Relaxed structures from a DFT study of interstitial Ge near the interface of HfO2/SiO2 on Si0.75Ge0.25(001) strained to Si

They can include metastable forms and reference structures, such as a clean host or a free molecule. Learned potentials proposed many of the starting structures, and made any amorphous part.

A periodic cell (Ge23H4Hf33O130Si100, charge -2), relaxed in HSE06:
290
Lattice="10.8885 0 0 0 10.8885 0 1.0626 -0.3853 38.1647" pbc="T T T"
O 8.249 8.181 0.017
Si 4.038 3.928 0.157
Si 9.44 9.285 0.16
Si 1.634 1.774 0.307
Si 1.968 7.07 0.313
Si 4.06 9.382 0.28
Si 7.209 6.989 0.389
Si 7.52 1.844 0.494
Si 9.178 3.588 0.504
Si 0.177 8.149 1.445
Ge 2.837 0.082 1.52
Si 5.703 2.929 1.5
Si 8.555 0.076 1.608
Si 3.045 5.492 1.632
Ge 5.587 8.165 1.619
Ge 8.336 5.419 1.745
Ge 0.105 2.762 1.778
Si 4.342 1.529 2.771
Si 1.461 9.506 2.874
Ge 7.079 9.598 2.901
Ge 1.558 4.225 3.046
Si 9.825 6.812 2.992
Si 6.942 4.106 3.14
Si 4.357 6.757 3.079
Si 9.779 1.302 3.191
Si 5.647 0.148 4.076
Si 2.861 8.151 4.199
Ge 2.971 2.719 4.347
Ge 8.404 8.174 4.377
Si 0.292 10.822 4.446
Si 8.32 2.678 4.46
Si 0.201 5.521 4.479
Si 5.662 5.466 4.526
Si 3.643 10.204 4.851
Si 1.718 1.238 5.778
Si 6.882 1.261 5.768
Si 4.268 4.103 5.797
Si 9.746 4.066 5.81
Si 1.609 6.889 5.758
Si 9.768 9.537 5.783
Si 7.059 6.805 5.859
Ge 4.979 10.103 6.807
Si 0.265 2.686 7.13
Ge 8.364 -0.019 7.158
Ge 5.585 2.69 7.168
Ge 2.918 5.484 7.175
Si 8.432 5.451 7.196
Ge 0.199 8.155 7.183
Si 5.805 8.014 7.423
Si 2.887 0.112 7.482
Si 9.763 1.37 8.528
Si 1.541 4.1 8.556
Ge 6.993 4.101 8.559
Si 4.321 6.735 8.648
Si 9.748 6.797 8.625
Si 4.273 1.462 8.736
Ge 1.509 9.533 8.674
Si 7.12 9.491 8.675
Si 5.717 0.022 9.936
Si 11.003 0.012 9.988
Ge 8.366 2.677 9.962
Si 2.958 2.904 10.004
Si 5.645 5.417 10.027
Si 11.119 5.446 9.964
Ge 2.981 8.154 10.011
Si 8.47 8.188 10.048
Si 1.573 1.414 11.15
Si 9.713 4.107 11.288
Si 7.014 6.833 11.31
Si 4.4 9.572 11.306
Si 7.005 1.325 11.435
Si 1.573 6.796 11.38
Si 4.325 4.138 11.486
Si 9.736 9.557 11.473
Ge 2.979 0.112 12.529
Ge 11.062 2.656 12.567
Ge 8.355 5.473 12.706
Si 5.676 2.712 12.818
Si 2.989 5.56 12.786
Ge 5.699 8.195 12.771
Si 11.14 8.182 12.754
Si 8.337 -0.019 12.862
Ge 1.563 4.069 13.919
Si 1.689 9.601 13.927
Si 4.303 1.319 14.122
Si 9.78 1.325 14.106
Si 9.753 6.844 14.111
Si 7.006 4.107 14.175
Si 4.254 6.936 14.236
Ge 7.034 9.526 14.391
Si 0.566 0.182 15.326
Si 2.645 2.492 15.253
Si 8.721 2.984 15.341
Si 10.917 5.205 15.265
Si 3.291 8.781 15.409
Si 5.866 5.76 15.46
Si 5.069 10.421 15.459
Si 8.253 7.83 15.645
O 1.579 1.376 15.803
O 9.819 4.104 15.867
O 7.079 6.74 15.954
H 0.789 5.814 16.379
O 3.076 3.296 16.609
O 8.152 2.224 16.685
O 11.201 10.247 16.743
H 5.316 -0.029 16.865
O 5.144 5.37 16.882
O 2.49 8.64 16.884
O 8.906 8.08 17.153
Si 1.283 9.36 17.699
Si 2.595 3.383 18.135
Si 7.861 2.717 18.181
O 6.463 3.529 18.168
O 10.041 5.917 18.21
O 1.071 3.971 18.27
Si 5.307 4.647 18.293
Si 9.795 7.508 18.374
O 11.223 8.259 18.423
O 9.22 3.471 18.694
O 2.684 1.916 18.788
O 3.818 4.229 18.819
Si 10.504 4.486 18.818
O 1.96 10.261 18.872
O 7.495 1.471 19.125
O 5.923 5.595 19.467
Si 2.059 0.757 19.691
O 9.012 7.745 19.815
O 11.443 1.268 20.064
O 6.668 10.062 20.146
Si 7.535 0.533 20.413
O 10.722 4.715 20.399
O 9.122 0.234 20.646
O 2.914 0.576 21.049
Si 6.363 5.187 20.966
Si 10.387 1.022 21.227
O 7.803 4.538 21.265
Si 9.185 7.978 21.402
Hf 5.988 8.781 21.451
O 5.26 4.16 21.603
O 6.355 6.652 21.684
O 7.058 1.201 21.798
O 3.227 5.759 21.834
O 10.331 8.943 21.815
Hf 9.699 4.454 21.984
O 10.021 2.401 22.077
O 4.142 8.225 22.053
O 7.832 8.543 22.217
O 2.832 3.147 22.342
O 9.309 6.566 22.251
O 1.543 7.707 22.317
Si 3.867 4.368 22.354
O 11.053 0.277 22.505
Si 3.001 7.188 22.535
O 5.408 10.246 22.736
Hf 3.12 1.031 22.947
O 11.261 4.8 23.316
Hf 0.689 9.236 23.304
Hf 7.563 6.621 23.49
O 2.588 9.951 23.455
Hf 6.566 0.839 23.681
O 4.882 1.933 23.733
O 1.572 1.817 23.895
O 3.824 4.6 24.01
O 6.454 4.997 23.985
Hf 10.424 1.539 24.117
O 8.838 4.857 24.119
O 8.392 1.973 24.166
O 3.334 7.206 24.207
O 5.866 7.597 24.218
Hf 1.829 3.827 24.338
Hf 4.436 9.184 24.282
O 11.45 7.823 24.828
Hf 10.41 6.029 24.888
O 8.714 7.435 24.945
O 10.623 10.601 24.894
Hf 5.028 5.908 25.15
O 6.209 10.146 25.05
O 3.703 0.328 25.225
Hf 7.484 3.599 25.172
O 10.99 3.061 25.421
O 1.362 5.48 25.617
O 6.561 1.667 25.687
Hf 4.526 2.18 25.865
O 2.704 2.999 26.051
O 5.572 3.998 26.089
Hf 2.147 7.309 26.169
O 3.698 8.77 26.185
O 6.688 6.255 26.483
O 3.743 6.017 26.664
O 8.592 9.759 26.68
O 9.775 5.989 26.763
Hf 6.807 -0.253 26.912
Hf 8.287 7.572 26.942
Hf 10.511 10.414 26.95
O 1.444 0.76 27.002
O 1.271 9.112 27.029
O 7.976 3.746 27.062
Hf 3.006 10.461 27.071
O 9.915 1.443 27.191
Hf 0.927 2.698 27.32
O 4.687 0.88 27.498
O 6.485 8.812 27.71
Hf 6.502 4.906 28.054
O 1.947 6.902 28.223
O 9.963 7.93 28.172
O 7.254 1.13 28.335
O 10.377 3.903 28.344
Hf 8.865 2.488 28.533
O 2.229 3.78 28.467
O 4.898 3.67 28.616
Hf 3.37 5.458 28.651
O 8.011 6.17 28.697
Hf 9.944 5.842 28.904
O 5.21 6.384 28.998
O 2.759 9.718 29.032
O 10.608 10.32 29.021
Hf 0.82 8.499 29.131
Hf 5.587 1.871 29.354
O 0.91 1.855 29.494
Hf 5.753 8.324 29.544
O 7.292 3.459 29.553
O 5.403 10.482 29.801
O 3.715 1.499 30.028
O 11.067 6.913 30.245
Hf 2.342 2.958 30.349
O 9.265 1.866 30.413
O 2.887 5.087 30.524
O 7.368 8.208 30.514
Hf 10.882 0.472 30.74
Hf 3.61 10.364 30.682
O 9.536 4.648 30.873
O 4.398 8.474 31.034
O 0.874 9.34 31.031
O 5.835 2.488 31.37
Hf 7.919 3.231 31.555
O 1.93 0.826 31.735
O 1.043 3.663 31.796
Si 10.567 4.478 32.096
Si 7.707 8.383 32.084
O 3.487 3.358 32.199
O 7.057 4.917 32.204
O 9.164 7.811 32.315
Hf 11.155 7.842 32.299
O 9.86 0.095 32.421
O 2.39 7.189 32.398
O 7.466 9.925 32.467
Si 4.813 2.572 32.643
Hf 2.505 5.164 32.621
O 7.781 1.677 32.743
O 11.233 5.785 32.75
O 3.189 9.815 32.834
O 6.494 7.57 32.888
O 4.239 1.078 32.967
Si 8.391 0.233 33.079
Si 2.724 0.45 33.132
O 4.72 5.934 33.079
Hf 4.042 7.931 33.123
O 9.733 3.567 33.179
Si 6.369 5.92 33.234
O 5.428 3.284 33.959
O 11.163 8.714 34.054
O 1.901 0.759 34.438
O 2.44 5.196 34.563
O 7.181 5.821 34.632
O 8.227 0.066 34.691
Si 9.965 3.417 34.858
O 3.406 7.594 34.954
O 11.493 2.866 35.153
O 9.245 7.444 35.337
O 3.465 2.52 35.387
O 8.764 2.495 35.358
O 9.63 4.901 35.364
Si 5.086 2.797 35.506
Si 10.732 8.13 35.497
O 6.176 1.575 35.649
Si 1.939 1.948 35.566
Si 8.482 6.041 35.605
Si 2.427 6.439 35.604
Si 7.784 1.24 35.718
O 11.803 6.966 35.81
O 5.393 3.852 36.688
O 10.799 9.21 36.714
O 1.853 1.287 37.021
O 2.818 5.875 37.061
O 7.884 5.945 37.093
O 8.137 0.796 37.203
H 5.777 9.527 37.214
H 10.708 3.631 37.33
O 3.997 7.904 37.97
O 3.943 2.388 38.124

A periodic cell (Ge45H8Hf66O260Si200, charge +2), relaxed in HSE06:
579
Lattice="10.8885 10.8885 0 -10.8885 10.8885 0 1.0626 -0.3853 38.1647" pbc="T T T"
O -8.043 13.649 0.127
O 2.845 13.648 0.114
O -2.57 8.134 0.169
Si -1.408 9.267 0.198
Si -6.841 14.746 0.221
Si 4.047 14.744 0.221
O -2.57 19.023 0.161
Si -1.407 20.155 0.193
Si 1.597 1.743 0.326
Si 1.996 7.065 0.279
Si -6.812 9.382 0.272
Si 4.064 9.406 0.263
Si 1.595 12.633 0.326
Si 2.005 17.936 0.275
Si -3.68 6.979 0.399
Si -3.681 17.871 0.393
Si -1.757 3.566 0.488
Si -3.382 12.683 0.484
Si 7.489 12.687 0.484
Si -1.74 14.45 0.482
Si 0.251 8.14 1.501
Ge -8.062 10.936 1.534
Ge 2.827 10.949 1.544
Si 0.248 19.007 1.48
Si 3.069 5.509 1.627
Ge -5.3 8.175 1.63
Ge 5.592 8.203 1.607
Si -2.372 10.936 1.635
Si 8.502 10.934 1.621
Si -5.204 13.664 1.606
Si 5.675 13.663 1.615
Si 3.065 16.386 1.634
Ge -2.587 5.382 1.737
Ge -2.571 16.274 1.718
Ge 0.057 2.748 1.758
Ge 0.066 13.643 1.766
Si -1.08 6.789 2.945
Si -9.36 9.49 2.939
Si -6.568 12.234 2.912
Si 4.295 12.261 2.934
Si -1.068 17.667 2.949
Ge 1.526 4.24 2.971
Si 1.515 9.53 2.965
Ge -3.867 9.606 2.961
Ge 7.01 9.621 2.967
Ge 1.554 15.1 2.995
Si -3.983 4.096 3.133
Si -6.553 6.794 3.1
Si 4.325 6.835 3.076
Si -3.952 14.972 3.116
Si -1.15 1.298 3.156
Si -1.117 12.175 3.169
Ge -2.483 8.152 4.344
Ge -7.96 13.622 4.286
Ge -2.482 19.044 4.325
Si -2.562 2.711 4.422
Si 0.18 5.51 4.434
Si 5.728 5.558 4.434
Si -7.983 8.182 4.36
Si 2.914 8.217 4.362
Si -5.275 10.915 4.37
Si 5.606 10.934 4.374
Si -2.528 13.606 4.42
Ge 2.932 13.622 4.352
Si 0.197 16.391 4.435
Si 0.189 21.652 4.391
Si -5.245 5.471 4.518
Si 0.262 10.845 4.472
Si 4.344 4.195 5.697
Si 1.538 6.882 5.724
Si -6.593 9.52 5.749
Si -9.388 12.167 5.731
Si -3.887 12.227 5.723
Si -1.188 4.11 5.766
Si -3.849 6.828 5.818
Si 7.063 6.855 5.837
Si -1.144 9.515 5.763
Si 4.28 9.558 5.77
Si 1.589 12.258 5.801
Si 6.962 12.259 5.753
Si -1.15 14.981 5.782
Si 4.253 14.991 5.781
Si 1.565 17.733 5.751
Si -1.167 20.386 5.782
Ge -2.519 10.885 7.143
Ge 8.34 10.888 7.129
Ge 5.603 13.608 7.149
Si 0.132 2.727 7.164
Ge 2.949 2.756 7.165
Si -2.497 5.473 7.184
Ge 2.902 5.57 7.166
Si -5.232 8.182 7.172
Ge 0.179 8.161 7.184
Si 5.658 8.211 7.164
Si -7.932 10.854 7.173
Si 2.962 10.938 7.171
Ge -5.175 13.616 7.151
Si 0.214 13.621 7.162
Si -2.468 16.365 7.171
Ge 2.901 16.363 7.161
Ge 0.179 19.023 7.167
Si -1.186 1.351 8.547
Si -6.574 6.808 8.542
Si -1.144 12.259 8.525
Ge -3.906 4.12 8.55
Si 1.455 4.181 8.624
Si -1.185 6.815 8.595
Si 4.34 6.85 8.573
Ge -9.345 9.54 8.576
Si -3.867 9.519 8.553
Si 7.004 9.541 8.572
Ge 1.567 9.582 8.551
Si 4.288 12.262 8.593
Ge -3.859 15.043 8.59
Si 1.54 14.993 8.554
Si -1.164 17.687 8.611
Si -6.524 12.182 8.659
Si 8.356 8.185 9.947
Si 0.143 10.897 9.924
Si 5.684 10.922 9.942
Si 11.016 10.885 9.924
Si 2.943 13.684 9.908
Si 2.941 2.797 9.966
Si -5.268 5.469 9.958
Si 0.136 5.519 10.036
Si 5.63 5.484 9.971
Ge -7.919 8.157 9.968
Si -2.533 8.185 9.961
Ge 2.957 8.194 9.971
Si -5.128 10.849 10.013
Ge -2.511 13.579 9.969
Ge 8.339 13.591 9.965
Si 0.207 16.332 9.958
Si 1.55 12.288 11.139
Si 1.529 1.378 11.151
Si -1.215 4.106 11.317
Si -3.914 6.828 11.292
Si 6.987 6.842 11.303
Si -6.523 9.535 11.317
Si 4.378 9.567 11.303
Si -1.18 15.005 11.302
Si 1.557 17.688 11.34
Si 4.319 4.132 11.391
Si 1.568 6.835 11.362
Si -1.196 9.55 11.362
Si 9.682 9.54 11.367
Si -3.865 12.24 11.434
Si 6.99 12.229 11.414
Si 4.299 15.001 11.367
Ge -7.93 10.992 12.519
Ge 2.953 10.998 12.517
Ge 0.163 2.662 12.564
Ge 0.171 13.543 12.56
Ge -2.58 5.48 12.716
Si 2.97 5.545 12.73
Si 0.197 8.195 12.707
Ge -2.56 16.365 12.703
Si 2.973 16.422 12.718
Si 0.202 19.065 12.688
Ge -5.2 8.179 12.777
Ge 5.684 8.198 12.766
Si -2.543 10.858 12.829
Si 8.328 10.863 12.813
Si -5.227 13.619 12.786
Si 5.65 13.623 12.776
Ge 1.559 4.078 13.897
Si -9.251 9.59 13.877
Si 1.642 9.602 13.887
Ge 1.56 14.963 13.896
Si -1.158 6.851 14.085
Si -6.608 12.22 14.085
Si -1.115 12.205 14.082
Si 4.279 12.222 14.085
Si 9.761 12.2 14.074
Si -1.152 17.739 14.083
Si 4.236 6.924 14.202
Si -3.908 14.997 14.171
Si 6.965 14.99 14.177
Si 4.227 17.798 14.203
Ge -3.856 9.519 14.369
Ge 7.033 9.523 14.368
Si 2.631 2.502 15.245
Si 0.012 5.212 15.239
Si 2.634 13.393 15.249
Si 0.018 16.1 15.238
Si 0.54 0.17 15.304
Si -2.193 2.962 15.328
Si 0.547 11.065 15.318
Si -2.186 13.852 15.33
Si -7.639 8.771 15.357
Si 3.251 8.778 15.364
Si -5.84 10.42 15.403
Si 5.051 10.426 15.405
Si -5.059 5.756 15.472
Si 5.835 5.76 15.466
Si 8.253 7.827 15.645
O 1.555 1.376 15.723
Si -2.64 7.824 15.65
O 1.56 12.27 15.741
O -1.088 4.098 15.775
O -1.086 14.991 15.779
O -3.83 6.744 15.886
O 7.064 6.746 15.883
H 0.781 5.817 16.343
H 0.783 16.709 16.343
O 3.05 3.298 16.584
O 3.056 14.193 16.587
O 0.304 10.239 16.709
O -2.728 13.081 16.657
O 8.162 13.077 16.657
O 0.301 21.125 16.699
O 2.472 8.649 16.824
H -5.598 10.856 16.807
H 5.297 10.856 16.81
O 2.469 19.538 16.817
O 5.113 5.403 16.874
O 5.108 16.297 16.883
O -1.988 8.066 17.131
O -1.985 18.955 17.127
Si 1.276 9.36 17.691
Si 1.274 20.25 17.685
O -4.422 14.432 18.036
O 6.467 14.433 18.031
Si 2.581 3.379 18.133
Si 2.583 14.267 18.135
O 1.062 3.981 18.231
O -0.85 5.908 18.159
Si -3.037 13.603 18.163
Si 7.851 13.602 18.162
O 1.063 14.869 18.233
O -0.847 16.797 18.16
Si 5.311 4.644 18.284
Si 5.31 15.531 18.288
Si -1.098 7.492 18.376
O 0.332 8.244 18.373
Si -1.097 18.381 18.374
O 0.332 19.135 18.371
O -1.67 3.472 18.627
O -1.67 14.361 18.628
O -8.225 12.79 18.743
O 2.664 12.787 18.742
O 3.821 4.214 18.785
Si -0.393 4.486 18.815
O -8.925 10.268 18.825
O 1.965 10.264 18.833
O 3.823 15.099 18.794
Si -0.392 15.375 18.815
O -3.441 12.388 19.118
O 7.445 12.39 19.119
O 5.946 5.564 19.449
O -4.94 5.56 19.452
Si -8.833 11.642 19.688
Si 2.057 11.642 19.69
O -1.876 7.738 19.795
O -1.876 18.628 19.793
O 0.551 1.254 20.045
O 0.552 12.143 20.047
O -4.233 10.07 20.127
O 6.654 10.071 20.127
O -0.181 4.717 20.381
Si -3.368 11.429 20.407
Si 7.519 11.43 20.407
O -0.181 15.606 20.381
O -1.774 11.143 20.591
O 9.114 11.145 20.591
Si -4.513 5.184 20.973
O -7.968 11.46 21.027
O 2.922 11.462 21.029
Si -4.514 16.073 20.97
Si -0.513 1.023 21.214
O -3.074 4.525 21.244
Si -0.513 11.911 21.214
O -3.075 15.414 21.24
Si -1.7 7.982 21.394
Si -1.7 18.871 21.392
Hf -4.901 8.795 21.461
Hf 5.987 8.796 21.46
O 5.266 15.049 21.595
O -5.623 15.05 21.592
O -4.517 6.657 21.664
O 6.37 6.658 21.663
O 3.236 5.758 21.828
O -0.535 8.94 21.766
O -3.827 12.09 21.795
O 7.061 12.091 21.795
O 3.237 16.646 21.828
O -0.536 19.829 21.766
Hf -1.189 4.455 21.998
O -6.743 8.224 22.033
O 4.145 8.224 22.035
Hf -1.191 15.343 21.997
O -0.867 2.407 22.053
O -0.868 13.295 22.053
O -1.583 6.568 22.234
O -3.045 8.558 22.203
O 7.843 8.558 22.201
O -1.584 17.457 22.232
O 2.845 3.144 22.329
O 1.549 7.705 22.308
O 2.844 14.033 22.331
O 1.55 18.594 22.306
Si 3.875 4.368 22.355
Si 3.875 15.257 22.356
O 0.138 0.272 22.493
Si 3.008 7.188 22.53
O 0.137 11.16 22.494
Si 3.008 18.076 22.529
O -5.488 10.258 22.736
O 5.401 10.258 22.737
Hf -7.758 11.922 22.942
Hf 3.13 11.922 22.944
O 0.38 4.802 23.309
Hf 0.691 9.232 23.289
O 0.378 15.691 23.308
Hf 0.691 20.12 23.288
O -8.303 9.956 23.442
O 2.585 9.956 23.443
Hf -3.322 6.634 23.492
Hf -3.323 17.523 23.491
Hf -4.319 11.732 23.687
Hf 6.57 11.732 23.687
O -6.005 12.825 23.735
O 4.884 12.825 23.736
O 1.574 1.816 23.877
O 1.573 12.705 23.877
O 3.83 4.599 24.008
O -4.428 5.007 23.985
O 3.829 15.489 24.009
O -4.429 15.895 23.984
Hf -0.462 1.538 24.11
O -2.044 4.86 24.104
Hf -0.463 12.427 24.11
O -2.045 15.749 24.103
O 3.34 7.21 24.202
O -5.019 7.606 24.205
O 5.869 7.606 24.205
O -2.493 12.87 24.16
O 8.396 12.87 24.161
O 3.34 18.099 24.201
Hf 1.834 3.827 24.335
Hf -6.455 9.191 24.287
Hf 4.433 9.191 24.287
Hf 1.833 14.715 24.334
O 0.565 7.824 24.818
O 0.564 18.712 24.817
Hf -0.472 6.029 24.89
O -2.168 7.436 24.944
O -0.257 10.607 24.893
O 10.632 10.607 24.892
Hf -0.473 16.917 24.888
O -2.169 18.324 24.943
Hf 5.03 5.914 25.149
O -4.679 10.151 25.052
O 6.209 10.15 25.052
Hf 5.031 16.803 25.148
O -7.187 11.218 25.223
O 3.701 11.218 25.223
Hf -3.401 14.492 25.174
Hf 7.488 14.492 25.174
O 0.106 3.061 25.416
O 0.105 13.95 25.416
O 1.366 5.479 25.615
O 1.366 16.368 25.614
O -4.323 12.561 25.688
O 6.566 12.561 25.689
Hf -6.36 13.075 25.867
Hf 4.528 13.075 25.868
O 2.703 3.002 26.049
O 2.703 13.89 26.048
O -5.314 14.893 26.091
O 5.575 14.893 26.091
Hf 2.146 7.312 26.167
O -7.19 8.77 26.184
O 3.698 8.77 26.184
Hf 2.145 18.2 26.166
O -4.199 6.262 26.487
O 6.689 6.261 26.486
O 3.744 6.022 26.667
O -2.288 9.759 26.679
O 8.6 9.76 26.678
O 3.744 16.911 26.666
O -1.111 5.988 26.765
O -1.112 16.877 26.764
Hf -2.597 7.574 26.942
Hf 8.291 7.574 26.941
Hf -0.37 10.421 26.945
Hf 10.518 10.422 26.944
Hf -4.07 10.634 26.912
Hf 6.818 10.635 26.913
O 1.447 0.768 27.016
O 1.271 9.114 27.03
O 1.448 11.656 27.016
O 1.27 20.003 27.029
O -2.913 3.746 27.07
Hf -7.879 10.466 27.066
Hf 3.01 10.466 27.067
O -2.913 14.634 27.07
O -0.968 1.45 27.198
O -0.968 12.338 27.198
Hf 0.927 2.705 27.313
Hf 0.926 13.593 27.313
O -6.208 11.781 27.506
O 4.682 11.78 27.506
O -4.389 8.812 27.719
O 6.5 8.812 27.719
Hf -4.388 4.911 28.054
Hf -4.388 15.799 28.054
O 1.928 6.891 28.224
O -0.923 7.923 28.18
O 1.928 17.779 28.223
O -0.923 18.812 28.178
O -3.637 12.017 28.341
O 7.252 12.017 28.341
O -0.512 3.904 28.361
O -0.512 14.792 28.36
O 2.232 3.775 28.478
Hf -2.026 13.377 28.534
Hf 8.863 13.377 28.534
O 2.232 14.663 28.476
Hf 3.367 5.46 28.646
O -5.991 14.558 28.626
O 4.898 14.558 28.625
Hf 3.367 16.349 28.644
O -2.873 6.163 28.705
O -2.873 17.052 28.704
Hf -0.941 5.849 28.9
Hf -0.941 16.737 28.899
O -5.682 6.387 29.003
O 5.207 6.387 29.004
O -8.127 9.705 29.027
O 2.762 9.705 29.028
O -0.276 10.319 29.027
O 10.612 10.319 29.026
Hf 0.823 8.501 29.13
Hf 0.823 19.39 29.128
Hf -5.303 12.76 29.353
Hf 5.586 12.76 29.354
O 0.913 1.857 29.521
Hf -5.125 8.322 29.546
Hf 5.764 8.322 29.546
O 0.912 12.746 29.52
O -3.602 14.341 29.566
O 7.287 14.342 29.566
O -5.496 10.467 29.801
O 5.393 10.468 29.801
O -7.164 12.384 30.061
O 3.724 12.384 30.06
O 0.166 6.928 30.273
O 0.165 17.817 30.271
Hf 2.35 2.958 30.356
O -1.634 12.746 30.427
O 9.255 12.746 30.426
Hf 2.349 13.846 30.355
O 2.885 5.096 30.534
O -3.514 8.207 30.533
O 7.375 8.207 30.532
O 2.884 15.985 30.531
Hf -7.29 10.352 30.673
Hf 3.6 10.352 30.674
Hf -0.005 11.363 30.736
Hf 10.884 11.363 30.735
O -1.354 4.631 30.917
O -1.356 15.52 30.916
O 0.899 9.347 31.039
O 0.9 20.236 31.038
O -6.482 8.468 31.054
O 4.407 8.468 31.055
O -5.038 13.365 31.403
O 5.851 13.366 31.402
Hf -2.968 14.112 31.549
Hf 7.921 14.113 31.549
O 1.941 0.833 31.762
O 1.061 3.674 31.822
O 1.941 11.721 31.761
O 1.059 14.562 31.819
Si -0.309 4.48 32.125
Si -3.18 8.4 32.097
Si 7.709 8.401 32.096
Si -0.31 15.369 32.123
O 3.507 3.377 32.218
O -3.817 4.908 32.245
O 3.506 14.265 32.216
O -3.819 15.796 32.243
Hf 0.265 7.85 32.286
Hf 0.266 18.738 32.284
O 2.393 7.202 32.419
O -1.723 7.839 32.364
O -1.013 10.972 32.436
O 9.876 10.972 32.435
O 2.393 18.09 32.416
O -1.722 18.729 32.364
O -3.43 9.943 32.482
O 7.459 9.944 32.48
Hf 2.511 5.176 32.604
Hf 2.51 16.064 32.601
Si -6.064 13.474 32.666
Si 4.824 13.475 32.665
O 0.348 5.798 32.773
O -3.075 12.587 32.805
O 7.814 12.588 32.803
O 0.346 16.686 32.77
O -4.385 7.579 32.913
O 6.504 7.58 32.912
O -7.673 9.829 32.86
O 3.216 9.829 32.86
O 4.73 5.941 33.102
Hf -6.833 7.941 33.107
Hf 4.055 7.942 33.109
Si -2.48 11.125 33.08
Si 8.409 11.125 33.079
Si -8.147 11.349 33.145
Si 2.741 11.35 33.145
O -6.643 12.003 33.054
O 4.245 12.003 33.052
O 4.73 16.829 33.1
O -1.11 3.569 33.241
Si -4.512 5.93 33.243
Si 6.377 5.931 33.242
O -1.112 14.458 33.238
O -5.465 14.188 34.008
O 5.421 14.191 34.006
O 0.303 8.694 34.092
O 0.307 19.581 34.09
O 1.92 0.77 34.465
O 1.919 11.657 34.465
O 2.435 5.184 34.574
O 2.432 16.073 34.57
O -3.702 5.833 34.661
O -2.625 10.937 34.708
O 8.264 10.938 34.706
O -3.701 16.721 34.658
Si -0.905 3.415 34.89
Si -0.905 14.303 34.888
O 3.422 7.596 34.978
O 3.422 18.484 34.976
O 0.619 13.756 35.246
O 0.619 2.868 35.252
O -1.262 4.887 35.445
O -1.622 7.444 35.418
O -2.086 13.37 35.44
O 8.801 13.37 35.44
O -1.261 15.774 35.443
O -1.619 18.331 35.416
O 3.485 2.516 35.512
Si -0.126 8.116 35.517
O 3.484 13.406 35.507
Si -5.78 13.661 35.525
Si 5.107 13.663 35.524
Si -0.123 19.003 35.516
Si 1.953 1.94 35.588
Si -2.402 6.042 35.613
Si 2.444 6.436 35.584
Si 1.953 12.828 35.587
Si -2.4 16.93 35.61
Si 2.446 17.322 35.582
Si -3.082 12.112 35.707
Si 7.803 12.113 35.704
O -4.692 12.443 35.67
O 6.193 12.443 35.663
O 0.944 6.969 35.899
O 0.947 17.857 35.902
O -0.078 9.188 36.777
O -5.451 14.649 36.791
O 5.44 14.648 36.79
O -0.076 20.079 36.773
O 1.866 1.241 37.053
O 2.85 5.86 37.063
O -3.021 5.977 37.118
O 1.862 12.131 37.052
O 2.859 16.74 37.054
O -3.022 16.865 37.114
H -5.101 9.577 37.235
H 5.766 9.596 37.219
O -2.783 11.647 37.223
O 8.098 11.65 37.22
H -0.17 14.51 37.34
H -0.178 3.633 37.35
O -6.871 7.908 37.984
O 4.015 7.916 37.983
